Simulation summary

We ran GGA-PBEsol on a (101̄0) slab of HfPdAs [P6̄2m, hexagonal] (t_film = 5.7 Å) and found that its density of states within about 0.2 eV of the Fermi energy is 0.854 states/eV per atom.
We ran GGA-PBEsol on the neutral V_Na defect in Na₂Ga₂SSe₃ [C2, monoclinic] (supercell size: 48 atoms, reference: pure elements) and found that its E_f is 2.97 eV.
We ran r²SCAN+rVV10 on the neutral Cu_Fe defect in CuMnFe₄O₈ [F4̄3m, cubic] (28-atom supercell) (remark: doubtful) and found that its density of states within about 0.4 eV of the Fermi energy is 0.422 states/eV per atom, its DOS spin polarization near E_F is 77.35 %, its net μ_spin per cell is 40.99 Bohr magnetons and its largest single-site spin moment (m_max) is 4.024 Bohr magnetons.
We ran r²SCAN on the Sn_Ga defect in NbRhCoGa [I4̄m2, tetragonal] (x_Sn = 20%) and found that its unit-cell edge length a is 3.956 Å, its unit-cell parameter c is 7.206 Å, its avg. dopant–NN distance (12 neighbors) is 2.769 Å and its change in average atomic volume is 2.252 %.
When a (101) film of FePt4Pd (about 11 Å thick, with Au for the outermost Pt) is calculated with GGA-PBEsol, the mean nearest-neighbour distance is 2.646 Å, the thickness t measured between outermost atomic centres is 9.795 Å and the nearest-neighbour separation between a substitutional atom and the host film is 2.689 Å.
We ran HISS on a (0 1 0) slab of K₂AuCoO₄ [Amm2, orthorhombic] (t_film = 6.6 Å) and found that its valence band maximum below the vacuum level is 5.49 eV.
We ran PET-OMAD-S (machine-learned potential) on LaIrGe2 [Cmcm] and found that its volume is 20.5 Å3/atom.
When CdAlInO₄ [Imma, orthorhombic] is calculated with HSE06, the arithmetic mean of the Voigt and Reuss shear moduli is 65.29 GPa, the Young's modulus E in the Hill approximation is 172.9 GPa, the ΔH_mix relative to CdIn₂O₄ (Fd3̄m) and CdAl₂O₄ (Fd3̄m) is 36.74 meV/atom, the ν (Hill average) is 0.324, the polycrystalline longitudinal sound velocity is 6.332 km/s and the transverse sound velocity v_t of the polycrystalline aggregate is 3.229 km/s.